Formula & Symmetry & measured & Method & Remark & ΔE_f [eV/atom] \\
\hline
In₄PN₂Sb & Pm & - & PET-OMAD-S (machine-learned potential) & - & 0.07 \\
WMo₂Si₆ & C222 & - & HSE06 & doubtful: it includes the strain energy of another functional's geometry & -0.45 \\
potassium monouranate & I4/mmm & formation enthalpy = -1921.3 kJ/mol (298 K) & PBEsol & - & -2.66 \\
HfNb₂MoO₆ & R3 & - & PBEsol & - & -2.27 \\
Mg₂VAs₃ & Cmc2₁ & - & r²SCAN & - & -0.37 \\
CaMgNb₂B₈ & Immm & - & r²SCAN & - & -0.56 \\
Ba₂SrGa₂O₆ & C2/m & - & r²SCAN & - & -2.50 \\
LiNa3I4 & I-42m & - & LDA & doubtful: it includes the strain energy of another functional's geometry & -1.42 \\
Y4NS3 & I4/mmm & - & r²SCAN+SOC & - & -2.12 \\
YAg₂GaSi & Cmcm & - & r²SCAN & - & -0.42 \\
HfRuIrTl & F4̄3m & - & r²SCAN+rVV10 & - & -0.38 \\
NbVNi₂ & Imma & - & LDA & doubtful: it includes the strain energy of another functional's geometry & -0.12 \\